{"compound": "wurtzite ZnO", "space_group": "No. 186", "system": "Co substituting for Zn, neutral charge state, spin moment 3 μB, defect density 1×10²⁰ cm⁻³", "method": "HSE06 (partly with r2SCAN force constants) + T-matrix and Boltzmann transport", "remark": "the same calculation in r2SCAN missed its lab check; leaves out scattering by the defect's spin or reorientation; the change in the bonds probably reaches beyond the atoms calculated", "lattice thermal conductivity perpendicular to the c axis at 300 K [W m⁻¹ K⁻¹]": 53.2, "c-axis lattice thermal conductivity κL at 300 K [W m⁻¹ K⁻¹]": 55.1}
{"compound": "3C-SiC", "system": "Cu substituting for C, neutral charge state, spin magnetic moment 3 μB", "method": "HSE06 (partly with r2SCAN force constants) + T-matrix and Boltzmann transport", "remark": "the same calculation in r2SCAN missed its lab check; leaves out scattering by the defect's spin or reorientation; may not be converged in the phonon mesh; from a small supercell, whose images affect the defect strongly", "lattice contribution to the thermal conductivity at 300 K with 1 × 10¹⁷ defects per cm³ [W m⁻¹ K⁻¹]": 537, "κ_lat(300 K) at a defect concentration of 1×10¹⁸ cm⁻³ [W m⁻¹ K⁻¹]": 510, "lattice thermal conductivity at 300 K for a defect concentration of 1 × 10¹⁹ cm⁻³ [W m⁻¹ K⁻¹]": 408, "lattice heat conductivity for 1 × 10²⁰ defects per cubic centimetre at 300 K [W m⁻¹ K⁻¹]": 214}
{"compound": "wurtzite AlN", "space_group": "P63mc", "system": "Ta on Al's site, charge +1, 1 unpaired electron, no free-carrier scattering, 1e20 defects/cm³, averaged over directions", "method": "r2SCAN + T-matrix and Boltzmann transport", "remark": "this method missed its lab check on dopants that give free carriers; the defect's scattering is probably a little low; leaves out scattering by the defect's spin or reorientation; the force constants are rough", "300 K lattice thermal conductivity with phonon MFPs boundary-limited to 20 nm [W m⁻¹ K⁻¹]": 28.1, "300 K lattice thermal conductivity with phonon MFPs boundary-limited to 100 nm [W m⁻¹ K⁻¹]": 55.0, "300 K lattice thermal conductivity with phonon MFPs boundary-limited to 1000 nm [W m⁻¹ K⁻¹]": 76.9}
{"compound": "zinc-blende InAs", "system": "Pb substituting for In, defects of charge +1 at 1 × 10²⁰ cm⁻³, no scattering by free electrons or holes", "method": "r2SCAN + T-matrix and Boltzmann transport", "remark": "this method missed its lab check on dopants that give free carriers; the defect's scattering is probably a little low; the host's gap nearly or wholly closes in this functional", "κL (300 K, defect IFC perturbation only) [W m⁻¹ K⁻¹]": 22.6}
{"compound": "rhombohedral ZnInGaO4", "space_group": "No. 160", "system": "As substituting for O, defects of charge -1 on oxygen sites surrounded by 1 Ga and 3 Zn, ordered structural model, phonon scattering by carriers ignored, mean over crystal directions", "method": "HSE06 (partly with r2SCAN force constants) + T-matrix and Boltzmann transport", "remark": "the same calculation in r2SCAN missed its lab check on dopants that give free carriers; the defect's scattering is probably a little low; the change in the bonds probably reaches beyond the atoms calculated; the real, disordered material conducts heat much less well", "lattice contribution to the thermal conductivity at 300 K with 1 × 10¹⁷ defects per cm³ [W m⁻¹ K⁻¹]": 24.6, "κ_lat(300 K) at a defect concentration of 1×10¹⁸ cm⁻³ [W m⁻¹ K⁻¹]": 24.4, "lattice thermal conductivity at 300 K for a defect concentration of 1 × 10¹⁹ cm⁻³ [W m⁻¹ K⁻¹]": 22.8, "lattice heat conductivity for 1 × 10²⁰ defects per cubic centimetre at 300 K [W m⁻¹ K⁻¹]": 17.3, "phononic thermal conductivity at 300 K with 1 × 10²¹ defects per cubic centimetre [W m⁻¹ K⁻¹]": 9.48}
{"compound": "beta-Ga2O3", "space_group": "No. 12", "system": "Pb substituting for Ga, q = +1 defect on the Ga(oct) site, excl. free-carrier scattering, directional avg.", "method": "r2SCAN + T-matrix and Boltzmann transport", "remark": "this method missed its lab check on dopants that give free carriers; the defect's scattering is probably a little low", "lattice contribution to the thermal conductivity at 300 K with 1 × 10¹⁷ defects per cm³ [W m⁻¹ K⁻¹]": 18.7, "κ_lat(300 K) at a defect concentration of 1×10¹⁸ cm⁻³ [W m⁻¹ K⁻¹]": 18.6, "lattice thermal conductivity at 300 K for a defect concentration of 1 × 10¹⁹ cm⁻³ [W m⁻¹ K⁻¹]": 17.8, "lattice heat conductivity for 1 × 10²⁰ defects per cubic centimetre at 300 K [W m⁻¹ K⁻¹]": 14.0, "phononic thermal conductivity at 300 K with 1 × 10²¹ defects per cubic centimetre [W m⁻¹ K⁻¹]": 7.50}
{"compound": "β-Si3N4", "system": "P substituting for N, N(6h), q = -2, P displaced off the lattice site, no phonon–free-carrier scattering, orientationally averaged", "method": "PBEsol (partly with r2SCAN force constants) + T-matrix and Boltzmann transport", "remark": "the same calculation in r2SCAN missed its lab check on dopants that give free carriers; the defect's scattering is probably a little low; this method makes the pure crystal's conductivity far too high", "lattice contribution to the thermal conductivity at 300 K with 1 × 10¹⁷ defects per cm³ [W m⁻¹ K⁻¹]": 162, "κ_lat(300 K) at a defect concentration of 1×10¹⁸ cm⁻³ [W m⁻¹ K⁻¹]": 158, "lattice thermal conductivity at 300 K for a defect concentration of 1 × 10¹⁹ cm⁻³ [W m⁻¹ K⁻¹]": 131, "lattice heat conductivity for 1 × 10²⁰ defects per cubic centimetre at 300 K [W m⁻¹ K⁻¹]": 66.8, "phononic thermal conductivity at 300 K with 1 × 10²¹ defects per cubic centimetre [W m⁻¹ K⁻¹]": 26.7}
{"compound": "cubic ZnTe", "space_group": "No. 216", "system": "Sn substituting for Te, defects of charge -2 at 1 × 10²⁰ cm⁻³, no scattering by free electrons or holes", "method": "PBEsol (partly with r2SCAN force constants) + T-matrix and Boltzmann transport", "remark": "the same calculation in r2SCAN missed its lab check on dopants that give free carriers; the defect's scattering is probably a little low; the change in the bonds probably reaches beyond the atoms calculated", "κL (300 K, defect IFC perturbation only) [W m⁻¹ K⁻¹]": 14.8}
{"compound": "c-BP", "system": "H substituting for P, charge state -1, 1 unpaired electron, off-center H, free-carrier scattering neglected, defect concentration 1×10²⁰ cm⁻³", "method": "r2SCAN + T-matrix and Boltzmann transport", "remark": "this method missed its lab check on dopants that give free carriers; leaves out scattering by the defect's spin or reorientation", "κL (300 K, defect mass perturbation only) [W m⁻¹ K⁻¹]": 328, "κL (300 K, defect IFC perturbation only) [W m⁻¹ K⁻¹]": 137}
{"compound": "cubic AlSb", "system": "Ti substituting for Al, charge state -1, 2 unpaired electrons, free-carrier scattering neglected, defect concentration 1 × 10²⁰ cm⁻³", "method": "PBEsol (partly with r2SCAN force constants) + T-matrix and Boltzmann transport", "remark": "the same calculation in r2SCAN missed its lab check on dopants that give free carriers; leaves out scattering by the defect's spin or reorientation", "κL (300 K, defect mass perturbation only) [W m⁻¹ K⁻¹]": 38.9}
{"compound": "corundum (Al2O3)", "system": "Hf substituting for Al, direction-averaged, q = -1, n_def = 1e20 cm⁻³, carrier-phonon scattering not included", "method": "HSE06 (partly with r2SCAN force constants) + T-matrix and Boltzmann transport", "remark": "the same calculation in r2SCAN missed its lab check on dopants that give free carriers; may not be converged in the phonon mesh", "κL (300 K, defect mass perturbation only) [W m⁻¹ K⁻¹]": 26.7}